individual cobalt atom adsorbed on Mo(110) with 1/4 ML of cobalt embedded in the first atomic layer / RPBE (remark: the same calculation in r2SCAN+rVV10 missed its lab check on metal adatoms; the added element's arrangement is assumed) / adatom adsorption energy, E_ads = E(slab+atom) − E(slab) − E(atom): -3.997 eV
freestanding Hf0.5Zr0.5O2 membrane with (011) faces and 8 cation layers, derived from the polar oIII polymorph (Pca2_1), [001] polar axis, Hf and Zr on alternating atomic planes, H2O adsorbed on both surfaces at 1 per 37 Å² each / r2SCAN+rVV10 (remark: not checked against measurements; includes the effect of the field from its faces' net charge; it may have no barrier to the lower form; only metastable) / excess normal force per unit width per face along the 5.25 Å cell edge (positive in tension): -1.18 N/m / surface excess stress per side of the slab, at right angles to the 5.25 Å cell axis (negative if compressive): 0.10 N/m / magnitude of the excess shear force per unit length per face along the 5.25 Å cell edge: 0.25 N/m
electron-impact fragmentation of BHFCl gas into the cation BFCl⁺ and the atomic anion H⁻ / PBE0-D3(BJ)//ωB97X-D3(BJ) (remark: not checked against measurements) / thermodynamic threshold energy at 0 K: 11.73 eV
reaction ReH4(g) + e⁻ → ReH3⁺(g) + H(g) + 2e⁻ / ωB97M-V//ωB97X-D3(BJ) (remark: not checked against measurements) / thermodynamic threshold energy at 0 K: 10.55 eV
gas-phase reaction Cr(thd)3 → Cr(thd)2 + thd, thd: 2,2,6,6-tetramethyl-3,5-heptanedionato / a collision-limit estimate on ωB97M(2)//PBE0-D3(BJ) (remark: not checked against measurements) / log10 k∞ (s⁻¹), upper bound, 200 °C: -17.9 / log10 k∞ (s⁻¹), upper bound, 300 °C: -10.9 / log10 k∞ (s⁻¹), upper bound, 400 °C: -5.9
amorphous SiO2 surface with an OH density of 4.1 nm⁻², bis(ethylcyclopentadienyl)ruthenium adsorbed on a full inhibitor layer of 2,2,6,6-tetramethyl-3,5-heptanedione (enol) (bound by Hthd + OH* → C11H19O2* + H2O; 1.4 per nm²), less one molecule per cell,, supercell area of 1.45 nm² / transition-state theory on optB88-vdW//r2SCAN+rVV10 (remark: not checked against measurements; one patch of a glass that a learned potential made; the slab has a lower form; with estimated vibrations) / activation energy for molecular desorption from the Arrhenius equation at 250 °C: 1.26 eV / log10 k_des (k_des in s⁻¹) for desorption of the intact molecule at 150 °C: 3.3 / log10 k_des (k_des in s⁻¹) for desorption of the intact molecule at 250 °C: 6.2 / log10 k_des (k_des in s⁻¹) for desorption of the intact molecule at 350 °C: 8.1
low-density a-InGaZnO4 (ρ = 5.53 g/cm³), O atom (bonded to 2 Ga and 1 Zn at 1.78 to 2.01 Å), melt-quench model no. 5, without defects / LAK on r2SCAN geometries (remark: such values missed their lab check; a learned potential made the glass) / ¹⁷O quadrupolar coupling constant C_Q: 5.23 MHz
gaseous GaH2, name: gallium dihydride / binary-encounter-Bethe (BEB) theory on Hartree-Fock orbitals with an ωB97M-V threshold (remark: not checked against measurements) / ionization rate constant Kiz for Maxwellian electrons at Te = 2 eV: 3.8e-16 m³/s / ionization rate constant Kiz for Maxwellian electrons at Te = 3 eV: 2.1e-15 m³/s / ionization rate constant Kiz for Maxwellian electrons at Te = 5 eV: 1e-14 m³/s / ionization rate constant Kiz for Maxwellian electrons at Te = 10 eV: 4e-14 m³/s
the reaction MoO(OH)* → MoO* + OH* on Mo/N-terminated β-Mo2N(001) / optB88-vdW//rev-vdW-DF2 (remark: this method puts whole depositions too far uphill) / energy change of the surface reaction, each species adsorbed on its own: 1.33 eV
Gd–Si co-doped polar o-phase ZrO2 (Pca2_1) with Gd on 12.5% and Si on 6.25% of cation sites, compensated by vacancies on 3.12% of O sites, 0 GPa, Zr26Gd4Si2O62 quasirandom supercell, single configuration, single domain, 1-axis on the long axis, 3-axis on the polarization vector as defined from cubic fluorite / PBEsol (remark: not checked against measurements; the polar phase is strongly distorted) / stiffness tensor element c11: 279 GPa / stiffness tensor element c22: 342 GPa / stiffness tensor element c33: 329 GPa / stiffness tensor element c23: 116 GPa / stiffness tensor element c13: 101 GPa / stiffness tensor element c12: 118 GPa
adsorbed SiH2Cl on the Si-terminated (011) facet of IrSi (axes chosen so that b < a < c) / RPBE//rev-vdW-DF2 (remark: the same calculation in rev-vdW-DF2 missed its lab check) / ΔE_form with SiH4, HCl and H2 gases as the energy reference: -1.65 eV
a-HfO2 between two TaN(001) contacts (4.8 extra O/nm²), O atom (bonded to 2 Hf at 2.01 to 2.10 Å and 1 Ta at 2.38 Å; 1.8 Å from the defect's centre; 2.2 Å into the amorphous HfO2 from the electrode's outer plane) at an O vacancy (3.8 Å into the amorphous HfO2 from the electrode's outer plane) in a stack / PBEsol ΔSCF on r2SCAN geometries (remark: atoms' shifts narrowly missed their lab check; one small model of the interface; the stack has a lower, rebuilt form; the oxide's binding energies are probably too high) / BE(O 1s) from the Fermi level after calibration against a single measured line: 531.07 eV
dissociation of adsorbed NO into adsorbed N and O on Al/Co-terminated CoAl(110) / RPBE//rev-vdW-DF2 / ETS − EIS, with the adsorbed reactant as initial state: 0.59 eV
amorphous In-Ga-Zn-O (In:Ga:Zn = 10:1:1), In atom (bonded to 6 O at 2.06 to 2.29 Å), melt-quench model no. 3, without defects / HSE06 on r2SCAN geometries (remark: such values missed their lab check, which had only other elements; a learned potential made the glass) / quadrupole coupling constant C_Q of ¹¹⁵In: 237 MHz
polar o-HfO2 with 6.25% of the cations replaced by Gd and 1.56% of the O sites left vacant as compensation, ε_biax = +2%, (001) film, one Hf30Gd2O63 SQS, monodomain, axes: 1 long, 3 along P (P = 0 in fluorite) / r2SCAN+rVV10 / piezoelectric tensor component e33 at fixed internal coordinates: 0.53 C m⁻² / e33 − e33^(0), with e33^(0) the clamped-ion term: -2.58 C m⁻² / clamped-ion elastic constant C33: 422 GPa
amorphous In-Ga-Zn-O (In:Ga:Zn = 1:3:2), Zn atom (bonded to 4 O; 2.28 Å from the defect) at interstitial H (charge -1; as a hydroxyl; nearest metals Zn at 2.3 Å, Ga at 2.4 Å, Ga at 2.4 Å, In at 2.8 Å and In at 3.2 Å) / HSE06 on r2SCAN geometries (remark: such values missed their lab check; a learned potential made the glass; metals trap two of the electrons, and in HSE06 such forms are almost never as stable as charge +1; includes a lasting rearrangement of the glass) / C_Q(⁶⁷Zn): -27.7 MHz
amorphous WO3 with 4.1 OH per nm² (a model of tungsten's native oxide), reaction [C4H12NSi]H* + MoCl5 → [C4H12NSi]MoCl4* + HCl at a full inhibitor layer of bis(dimethylamino)dimethylsilane (bound by SiMe2(NMe2)2 + 2 H* → SiC4H13N* + C2H7N; 2.0 per nm²), 1.46 nm² cell / HSE06-D3(BJ)//r2SCAN+rVV10 (remark: not checked against measurements; a product has no bond to the surface, and might desorb; one patch of a glass that a learned potential made; other bonds change too; the reference layer relaxed to a lower form) / energy change of reaction from isolated reactants to adsorbed products: -1.32 eV / overall reaction energy, separated reactants to separated products: -0.92 eV
isolated Cu adatom on Cu(110) biaxially stretched by 3% / transition-state theory on r2SCAN+rVV10 (remark: not checked against measurements) / hop frequency per pathway in the easiest direction at 25 °C: 6e+07 s⁻¹ / hop frequency per pathway in the easiest direction at 100 °C: 5e+08 s⁻¹ / hop frequency per pathway in the easiest direction at 250 °C: 5.5e+09 s⁻¹ / hop frequency per pathway in the easiest direction at 400 °C: 2.1e+10 s⁻¹
gaseous SbOCl3, name: trichlorooxoantimony / ωB97M-V//ωB97X-D3(BJ) / Cl(3p) character of the attached electron's orbital at the anion's equilibrium geometry: 45 % / Sb(5s) character of the attached electron's orbital at the anion's equilibrium geometry: 25 % / O(2p) character of the attached electron's orbital at the anion's equilibrium geometry: 14 % / Sb(5p) character of the attached electron's orbital at the anion's equilibrium geometry: 11 % / rms radius of the anion orbital holding the extra electron after geometry relaxation: 2.3 angstrom
Mg2Cu3Si in P63/mmc / r2SCAN + SOC (remark: not checked against measurements) / ρλ along the a axis at constant λ: 20.7 ×10⁻¹⁶ Ω m² / c-axis ρ₀λ figure of merit in the constant-mean-free-path approximation: 9.32 ×10⁻¹⁶ Ω m² / directionally averaged resistivity–mean free path product, constant-λ approximation: 14.7 ×10⁻¹⁶ Ω m²
EtI adsorbed on bare RuO2(110), molecularly adsorbed at 0.85 per nm² / vdW-DF2 / shortest adsorbate–surface I–Ru distance: 2.93 angstrom
wurtzite AlN doped with 16.7% La on the cation sites, with the dopants aligned in continuous columns along the c axis, Al40La8N48 supercell, cell shape and volume relaxed to zero stress / r²SCAN / ε11^S (static, ⊥ c): 11.55 / static dielectric constant along c at fixed strain: 12.08
Cu2O(100) model of the Cu native oxide, with 5.6 bridging OH sites per nm², reaction HfI4 → HfI3* + I* (with one of the surface's OH pulled off it and onto the Hf in the product's settled form), cell footprint 1.43 nm², gas pressure set to 10 Pa / transition-state theory on rev-vdW-DF2//r2SCAN+rVV10 (remark: this method missed its lab check on sticking probabilities; a lower path may exist; includes a rearrangement of the surface; the saddle covers only part of the step) / Arrhenius Ea of the reaction from the adsorbed state at 250 °C: 0.48 eV / log10 of the surface reaction rate constant relative to the adsorbed state, k in s⁻¹, T = 250 °C: 7.8
a-Si3N4 surface bearing 4.3 NH2 groups and 4.3 NH groups per nm², MoO2Cl2 adsorbed on a full inhibitor layer of CF3COOH (bound by CF3COOH + NH2* → C2O2F3* + NH3; 3.4 per nm²), less one molecule per cell,, supercell area of 1.16 nm² / rev-vdW-DF2//r2SCAN+rVV10 (remark: not checked against measurements; one patch of a glass that a learned potential made; the slab has a lower form) / molecular E_ads, negative for exothermic adsorption: -0.78 eV
HfCl4 adsorbed on Ge(100)-(2×1), with one Cl on each dimer atom, coverage 0.78 per nm², intact / ωB97M-V//r2SCAN+rVV10 (remark: not checked against measurements) / adsorption energy E_ads (negative = exothermic): -0.56 eV
clean TiN(100), reaction [CH3S]* + Ru(EtCp)2 → EtCp* + [CH3S]Ru(EtCp) (Ru(EtCp)2 = bis(ethylcyclopentadienyl)ruthenium) at a full inhibitor layer of methanethiol (bound by MeSH → CH3S* + ½ H2; 6.2 per nm²), less one molecule per cell,, cell footprint 1.78 nm², gas pressure set to 10 Pa / transition-state theory on rev-vdW-DF2//r2SCAN+rVV10 (remark: not checked against measurements; no saddle was found; the products lie above the transition state; with estimated vibrations) / log10 of the site-normalized net reaction rate in s⁻¹ at 150 °C, with competing channels neglected: -43.1 / log10 of the site-normalized net reaction rate in s⁻¹ at 250 °C, with competing channels neglected: -34.2 / log10 of the site-normalized net reaction rate in s⁻¹ at 350 °C, with competing channels neglected: -28.3
reaction of adsorbed HI with adsorbed F to form adsorbed HF and adsorbed I on tungsten (110) / harmonic transition-state theory on rev-vdW-DF2 (remark: this method missed its lab check on barriers) / 200 °C forward rate constant per site at unit coverages, log10(k/s⁻¹): 11.8 / 300 °C forward rate constant per site at unit coverages, log10(k/s⁻¹): 11.9 / 400 °C forward rate constant per site at unit coverages, log10(k/s⁻¹): 12.0 / log10(k_rev/s⁻¹) at 300 °C, per site at unit coverages: 4.9
gaseous Ge(dmamp)2, name: bis(1-dimethylamino-2-methyl-2-propoxo)germanium / binary-encounter-Bethe (BEB) theory on Hartree-Fock orbitals with an ωB97M-V threshold (remark: not checked against measurements) / total electron impact ionisation cross-section at 8 eV: 0.236 Å² / total electron impact ionisation cross-section at 10 eV: 0.827 Å² / total electron impact ionisation cross-section at 12 eV: 1.83 Å² / total electron impact ionisation cross-section at 15 eV: 4.81 Å² / total electron impact ionisation cross-section at 20 eV: 13.3 Å² / total electron impact ionisation cross-section at 30 eV: 26.8 Å²
Si(100)-p(2×2) (clean, buckled dimers), C atom (bonded to 3 H and C; C-C 1.51 Å) of intact adsorbed GaEt3, 0.85 nm⁻² coverage / r2SCAN ΔSCF on r2SCAN+rVV10 geometries (remark: its lab check passed, but had no case like this; at best metastable, as a reacted form is lower) / binding energy Eb of the carbon 1s level with respect to the vacuum level of the surface without adsorbates (calibrated to one measured line): 289.28 eV
Si-C bond breaking by HF2⁻ in the water-solvated SiF3-CH3 cluster model of a low-permittivity organosilicate, 3 extra explicit H2O, [etchant] = 1 M, associative pathway / DLPNO-CCSD(T)/CBS//B3LYP-D4 plus ωB97M-V/SMD solvation (remark: this method missed its lab check) / G(product complex) − G(separated reactants) at 25 °C: -97.5 kJ/mol
first intermediate in the aqueous cleavage of the Si-F bond of Si(OSiH3)(OH)2-F (a cluster model of fluorinated SiO2) by water, 3 further explicit waters, in pure water, associative path; at this point: adduct / B3LYP-D4/C-PCM / silicon–fluorine separation along the bond to the leaving group: 1.715 angstrom
H-loss channel forming SiH2(OAc)⁻ in DEA to gaseous SiH3(OAc) / CCSD(T)//ωB97X-D3(BJ) (remark: not checked against measurements) / thermodynamic threshold energy at 0 K: 2.28 eV